the gas-phase dissociative electron attachment e⁻ + SnCl3(NHMe) → SnCl2(NHMe)⁻ + Cl; r2SCAN-D4//ωB97X-D3(BJ) (remark: not checked against measurements); thermodynamic threshold (T = 0 K) 0.24 eV
a Si dangling bond (backed by three Si) near the interface of SiO2 on Si0.75Ge0.25(001) strained to Si, 0.8 Å into the Si0.75Ge0.25 from interface 2; TASK (remark: one site in one model; one charge is only metastable; the same calculation in HSE06 failed its lab check on Si and SiC); (+1/0) charge transition level above the VBM of Si₀.₇₅Ge₀.₂₅ -0.58 eV
dissociative attachment of a free electron to TeOCl₂ (gas phase, products TeOCl⁻ and Cl); B2GP-PLYP-D3(BJ)//ωB97X-D3(BJ) (remark: not checked against measurements; a ground state's spin is unsure); thermodynamic threshold (T = 0 K) 0.38 eV
amorphous Ta2O5 with 4.7 OH per nm², reaction Hf(OiPr)4 → Hf(OiPr)3* + OiPr* (Hf(OiPr)4 = tetraisopropoxohafnium), 1.27 nm² cell; HSE06-D3(BJ)//r2SCAN+rVV10 (remark: not checked against measurements; one patch of a glass that a learned potential made; the slab has a lower form); ΔE_rxn (separated reactants → adsorbed products) -3.20 eV
Hf(OEt)4 adsorbed on dried amorphous SiO2, with strained, exposed Si and 1.4 free OH per nm², coverage 0.34 per nm², reacted: split into HfC6H15O3 (on O and Si) and C2H5O (on Si), 1 Hf-O bond opened; RPBE-D3//r2SCAN+rVV10 (remark: the same calculation in r2SCAN+rVV10 missed its lab check; one small patch, and a learned potential made the glass; counts from the monomer, though the vapour can be largely dimers; the surface is metastable, as it has a lower form; other products may be lower); reactive adsorption energy from the gas (negative if exothermic) -4.79 eV
amorphous indium zinc oxide with an atomic In:Zn ratio of 1:3, O atom (bonded to 1 In and 4 Zn at 2.00 to 2.35 Å), defect-free, melt-quenched sample 4; r2SCAN with semicore states (remark: such values missed their lab check; a learned potential made the glass); ¹⁷O C_Q 2.65 MHz
O vacancy in the vicinity of the a-Al₂O₃/a-ZrO₂ interface, a-Al₂O₃ side, 2.0 Å from interface 2, local coordination 3 Al + 1 Zr, Fermi level at the valence band maximum of a-ZrO₂, O₂ molecule reference; HISS (remark: one site in one model; not checked against measurements); defect formation energy in charge state 0 6.46 eV
Si substituting for Al at the Σ3 (111)[1-10] symmetric tilt grain boundary in CsCl-type NiAl, one solute atom per 0.57 nm²; r2SCAN (remark: not checked against measurements); Rice-Wang ΔW_sep per solute, most favorable free-surface site on either side of the fracture (< 0 embrittling) -0.60 eV; Δ(2γ_int), solute at its most stable site on either fracture surface -0.17 J m-2; free surface segregation energy E_seg (bulk NiAl substitutional reference, solute in its lowest-energy site on either fracture surface, exothermic negative) -0.77 eV
bare (111) face of copper, reaction [C5H9O2]* + Hf(NMe2)4 → NMe2* + [C5H9O2]Hf(NMe2)3* (Hf(NMe2)4 = tetrakis(dimethylamido)hafnium) at a full inhibitor layer of pivalic acid (bound by tBuCOOH → C5H9O2* + ½ H2; 3.4 per nm²), less one molecule per cell,, surface cell area 1.48 nm²; rev-vdW-DF2//r2SCAN+rVV10 (remark: not checked against measurements; an unconfirmed saddle); TS energy relative to separated reactants 0.41 eV; energy barrier with respect to the adsorbed state 1.33 eV
Sn-substitutional Be in freestanding ML 1T-SnS₂; rev-vdW-DF2; equilibrium charge state at midgap 0.00 e
the aqueous equilibrium [Pb(OH)(H2O)4]⁺ ⇌ [Pb(OH)2(H2O)2] + H2O + H⁺; PBE0-D3(BJ)/SMD//B3LYP-D4 with no outer waters and a literature proton hydration energy (remark: the same calculation in ωB97M-V/SMD missed its lab check; the method's mean absolute error on like measurements is 4.1 log units); dissociation constant (pKa, 25 °C) 9.7
bare TiN(100) compared with a-Si₃N₄ terminated by 4.3 NH₂ and 4.3 NH groups per nm², initial uptake of bis(ethylcyclopentadienyl)ruthenium after the inhibitor trimethoxy(propyl)silane (100 Pa; a layer with a one-molecule gap in each cell wherever it stays), P_prec = 10 Pa; transition-state theory on r2SCAN+rVV10 (no better than guessing on published processes) (remark: this method missed its lab check on sticking probabilities; first steps on ideal surfaces, not a film's selectivity; one patch of a glass that a learned potential made; the limits are for a further step that takes 1 s or no time; the slab has a lower form; this approach missed its lab check on selectivity); lower bound on log₁₀(r_TiN(100)/r_Si₃N₄) at 250 °C 13.5; lower bound on log₁₀(r_TiN(100)/r_Si₃N₄) at 350 °C 11.4; upper limit of the base-10 logarithm of the uptake rate on TiN(100) relative to Si₃N₄ at 250 °C 17.7; upper limit of the base-10 logarithm of the uptake rate on TiN(100) relative to Si₃N₄ at 350 °C 15.0